{"compound": "Ti₃Pd₂", "space_group": "P4/mmm, #123", "method": "r2SCAN meta-GGA", "remark": "the magnetic order is undecided", "magnetization M [μ_B/atom]": 0.10}
{"compound": "La₈RuIr₂₄Al₁₅", "space_group": "Cmm2, #35", "method": "r2SCAN meta-GGA", "mean atomic volume [A^3/atom]": 17.5}
{"compound": "YAg₁₆Al₇B₈O₃₂", "space_group": "I4̄, #82", "method": "HSE06 hybrid DFT", "calculated bandgap energy [eV]": 1.89}
{"compound": "Bi2CdTe4", "space_group": "R-3m", "system": "(0001) surface", "method": "r2SCAN+rVV10", "specific surface energy [J/m^2]": 0.16}
{"compound": "Sb2SiS4", "space_group": "R-3m", "method": "HSE06+D3", "magnetization M [μ_B/atom]": 0.00}
{"compound": "Cu₂ZnSiTe₂S₂", "space_group": "C2, #5", "method": "r2SCAN meta-GGA", "energy of the next band above the CBM at the same k-point, relative to the CBM [eV]": 0.63, "minimum energy spacing between the highest and second-highest valence bands near the band edge [eV]": 0.01, "smallest principal effective mass of holes [mₑ]": 0.78, "hole effective mass in the heaviest direction [mₑ]": 1.48, "depth of the highest opposite-spin valence state below the valence band maximum [eV]": 0.00, "vertical energy spacing from the valence band edge to the next band below [eV]": 0.02}
{"compound": "calcite CaCO3", "space_group": "R-3c", "lab value": "formation enthalpy = -1206.9 kJ/mol (calcite)", "method": "r2SCAN+rVV10", "ΔH_f [eV atom⁻¹]": -2.47}
{"compound": "(112̄0) CdAlBiTe surface", "space_group": "R3m, #160", "method": "band alignment (HSE06, as a correction to r2SCAN+rVV10)", "HSE06 driving force for photocatalytic H₂ evolution at pH 7 [eV]": -0.02, "depth of the valence band edge below the water oxidation level at pH 7 with the HSE06 hybrid functional [eV]": -0.33, "lower of the HER and OER driving forces at pH 7 for the most stable facet (HSE06) [eV]": -0.33}